1. barium lead tin fluoride (Ba₂PbSnF₈) (P4mm, No. 99): MS2 (remark: doubtful: it includes the strain energy of another functional's geometry) ΔE_f -3.10 eV/atom
2. Co-Zn-Al compound CoZnAl (F4̄3m, No. 216): DFT-PBE ΔE_f -0.02 eV/atom
3. Ti4Mo2CN (P-3m1): DFT (LDA) (remark: doubtful: it includes the strain energy of another functional's geometry) ΔE_f -0.70 eV/atom
4. mercury zinc sulfide (HgZnS₂) (P3m1, No. 156): PBE+D3(BJ) ΔE_f -0.49 eV/atom